Computed values

the reaction Ru(EtCp)(dmpd)* + O* → Ru(CH3C(CH)CHC(CH2)CH3)(EtCp)* + OH* on Ru(0001), dmpd: 2,4-dimethylpentadienyl / rev-vdW-DF2 (remark: this method puts whole depositions too far uphill; an adsorbed state has a lower form, perhaps behind a barrier) / ΔE_r (each adsorbed species calculated separately) -2.22 eV